Compound & Space group & System & Functional & Result \\
\hline
AgInSnS4 & Imma & at 600 K & DFT-r2SCAN & lattice thermal conductivity 1.1 W/(m K); isotopically pure lattice thermal conductivity 1.1 W/(m K); lattice thermal conductivity in 100 nm grains 0.91 W/(m K); lattice thermal diffusivity 0.64 mm²/s; isochoric heat capacity 1.79 MJ/(m³ K); heat capacity weighted anharmonic linewidth percent of frequency 6.8 \\
Mg2Cd3TeS4 & I-4m2, #119 & 300 K & r2SCAN+rVV10 & lattice thermal conductivity 3.7 W/(m K); isotopically pure lattice thermal conductivity 3.8 W/(m K); lattice thermal conductivity in 100 nm grains 2.5 W/(m K); lattice thermal diffusivity 2.5 mm²/s; isochoric heat capacity 1.48 MJ/(m³ K); heat capacity weighted anharmonic linewidth percent of frequency 2.0 \\
Y2Ag2SeS3 & Cm & at 300 K & DFT-r2SCAN & lattice thermal conductivity (a) 1.6 W/(m K); lattice thermal conductivity (b) 1.6 W/(m K); lattice thermal conductivity (c) 1.6 W/(m K) \\
Ba3LaInS6 & R-3c & at 600 K & r2SCAN+rVV10 & lattice thermal conductivity (a) 0.91 W/(m K); lattice thermal conductivity (b) 0.91 W/(m K); lattice thermal conductivity (c) 1.3 W/(m K) \\